Computed values

Li2NbBiO6 (R-3) / LDA / m_e* 0.81 mₑ
PbS, sheet / revTPSS / m_e* 0.16 mₑ